DFT results

PBE+D3 run on ZnTe, (10-10)-oriented film, thickness t ≈ 11 Å finished: EA = 3.64 eV
PBE run on Ta2Se [P4/nmm], (100) surface plane, film 8.4 angstroms in thickness finished: workfunction = 4.07 eV
PBEsol run on NaAu2 [Fd-3m] (remark: doubtful: the k-mesh, or the interpolation on it, may be too coarse) finished: density of states within about 0.4 eV of the Fermi energy = 0.257 states/eV per atom
PBE run on TiPtSi2, (010) film, about 9 Å thick (on the ordered crystal's own axes), with Ge for the outermost Si finished: density of states within about 0.2 eV of the Fermi energy = 0.604 states/eV per atom